According to r2SCAN, the (110) surface of Mg2CdN2 (space group I4/mmm) (8.8 Å film) has an E$_{surf}$ of 0.64 J/m^2.
At the HSEsol level, the (11$\bar{2}$0) surface of CaMgAu$_2$ (space group R$\bar{3}$m, rhombohedral) (9.3 Å film) shows a mean density of states in a window of roughly ±0.2 eV centred on E$_F$ of 0.368 states/eV per atom.
At the HSEsol level, the (110) surface of BaSrAgBi (space group F-43m) (5.7 Å film) shows a calculated band gap E$_g$ of 0.39 eV.
At the PBEsol level, the (010) surface of monoclinic Cu$_2$SiS$_3$ (space group Cc, monoclinic) (16.6 Å film) shows a ⟨d$_{NN}$⟩ of 2.164 Å, a separation of the film's two opposite outermost atomic planes of 15.29 Å and a shortest interatomic distance d$_{min}$ of 2.091 Å.
According to LDA, the (100) surface of Ti$_4$Nb$_4$Zn (space group I4/mmm, tetragonal) (14.0 Å film) (remark: doubtful: it includes the strain energy of another functional's geometry) has an E$_{surf}$ of 2.57 J/m^2.
At the PET-MAD-S 1.6 (machine-learned potential) level, Sr$_2$Ca$_2$Bi$_2$S (space group I4/mmm, tetragonal) (remark: without LO-TO splitting) shows a top zone-centre optical mode of 380 cm-1.
At the rVV10 level, a 2D sheet of Hf$_3$TiS$_3$Se$_5$ (space group Pm, monoclinic) (2 layers) shows a VBM depth below vacuum of 5.72 eV.
At the r2SCAN level, Mg substituting for Nb (site 2 of 2) in NbIr (space group Pmma, orthorhombic) (1 in 12) shows a mean density of states in a window of roughly ±0.4 eV centred on E$_F$ of 0.687 states/eV per atom.
At the PBEsol level, the (010) surface of RbSbF$_3$Br (space group P$\bar{1}$, triclinic) (20.4 Å film) shows an electron affinity of 2.23 eV.
According to DD-PBE0, Pb substituting for Ag in Cs$_2$AgNbS$_4$ (space group P$\bar{1}$, triclinic) (1 in 4) has a calculated E$_{LUMO}$ − E$_{HOMO}$ of 1.980 eV, a net μ$_{spin}$ per cell of 1 μ_B and a largest on-site spin moment of 0.268 μ_B.
At the PBEsol level, a neutral vacancy on the Al sublattice (next to 8 Al, 3 Mo and 1 Ta) in TaNbMoAl$_9$ (space group Cm, monoclinic) (36-atom cell) shows a mean density of states in a window of roughly ±0.4 eV centred on E$_F$ of 0.245 states/eV per atom, a net μ$_{spin}$ per cell of 0.000 μ_B and a largest on-site spin moment of 0.000 μ_B.
According to LDA, the (001) surface of Au$_3$InAl (space group P2$_1$/m, monoclinic) (16.1 Å film) (remark: doubtful: it includes the strain energy of another functional's geometry) has an E$_{surf}$ of 1.06 J/m^2.
According to PBEsol, a thin film exposing the (010) face of CaInBr$_3$ (about 14 Å thick) has a calculated E$_g$^dir of 3.042 eV.
At the PBEsol+D3(BJ) level, a 2D sheet of InGaSeTe (remark: doubtful) shows a VBM depth below vacuum of 5.29 eV.
At the HSE12s level, Ir$_3$PtGe$_4$ (space group Pm, monoclinic) shows a mean density of states in a window of roughly ±0.4 eV centred on E$_F$ of 0.281 states/eV per atom.
At the PBEsol level, a neutral vacancy on the C sublattice in PbC$_2$N$_2$S$_2$ (space group C2/c, monoclinic) (28-atom cell, from the pure elements) shows an E$_{form}$ of 1.64 eV.